Simulation summary

Task: estimate the HSE06 result for oxygen vacancy with 2 incorporated fluorine atoms near the interface of amorphous HfO₂ on amorphous In₂O₃ (0.0 Å into the amorphous HfO2 from interface 1) (remark: one site in one model; shallow levels aren't counted; includes a wider rearrangement of the stack).
Answer: charge state stable throughout the band gap of amorphous In₂O₃ 0.00 e